| Compound | Space group | Case | Method | Remark | Result |
|---|---|---|---|---|---|
| bare a-InGaZnO4 surface | - | Zr atom (bonded to 3 N and 5 C, and to O of the surface) of intact adsorbed ZrCp(NMe2)3, adsorbate coverage of 0.86 per nm² | PBEsol ΔSCF on r2SCAN+rVV10 geometries | not checked against measurements; one small patch, and a learned potential made the glass; at best metastable, as a reacted form is lower; less sure for a transition metal in a compound | core-level Zr 3d5/2 binding-energy shift (relative to Zr bonded to 3 N and 5 C in gaseous ZrCp(NMe2)3) 1.28 eV |
| amorphous In-Ga-Zn oxide (In:Ga:Zn = 1:1:2) | - | O atom (neighbours Ga at 1.82 Å (which has 4 O), Zn at 1.92 Å (4 O), Zn at 1.95 Å (3 O); 3.47 Å from the defect) at an O vacancy (charge 0; the missing O was bonded to 2 In and 2 Zn; nearest metals Zn at 1.7 Å, In at 2.2 Å, In at 2.6 Å, Zn at 3.0 Å and Ga at 3.1 Å) | LAK on r2SCAN geometries | such values missed their lab check; a learned potential made the glass | ¹⁷O C_Q 3.49 MHz; quadrupolar asymmetry 0.75 |
| the reaction CH3C(CH2)N* + O* → CH3C(CH)N* + OH* on Mo(110) | - | - | r2SCAN+rVV10//rev-vdW-DF2 | the same calculation in rev-vdW-DF2 missed its lab check | barrier height from the separately adsorbed reactants 1.30 eV |
| interstitial H near the a-Al2O3/a-InGaZnO4 interface | - | on the a-Al2O3 side, 5.2 Å from interface 2, bonds: 1 O at charge +1, 1 Al at charge -1 | TASK | one site in one model; a metastable level in HSE06; the same calculation in HSE06 missed its lab check | defect level (0/-1) above EV of a-InGaZnO4 1.03 eV |
| GeCl4 adsorbed on fluorinated α-Al2O3(0001), with 15.3 bridging F per nm² | - | coverage 0.73 per nm², intact | HSE06-D3//r2SCAN+rVV10 | not checked against measurements | electronic adsorption energy ΔE_ads, exothermic negative -0.47 eV |
| MnP-type NiSi | Pnma | C diffusing interstitially, path: the lowest for long-range travel along one line | GGA-PBEsol | a rival form or path lies close; not checked against measurements | ΔP_min, lowest principal value of the transition-state elastic dipole tensor less the orientational average of the ground-state one (P > 0 for expansion) -6.4 eV; middle principal value of the elastic dipole difference between the transition state and the orientational average of the ground state, positive for expansion -2.6 eV; maximum eigenvalue of the elastic dipole difference P_saddle − ⟨Pgs⟩, with ⟨ ⟩ the average over orientations (positive = expansive) 13.7 eV |
| w-AlN:Y with Y at 8.33% of cation sites, located in every other (0001) cation plane | - | unstressed, Al44Y4N48 simulation cell, polarization switching of 48 f.u. along the lowest unconstrained path identified | r2SCAN+rVV10 | - | volume per cation at the transition state 22.22 Å3; ratio of lattice constants c/a at the transition state 1.604; calculated electronic band gap (at the transition state) 3.77 eV |
| single gas-phase pair of neutral Co and Rb atoms | - | lowest-energy electronic solution found, head-on encounter, energy as ECM | scalar-relativistic ωB97M-V | not checked against measurements | r_min(E = 1000 eV) 0.582 angstrom; r_min(E = 3000 eV) 0.4038 angstrom |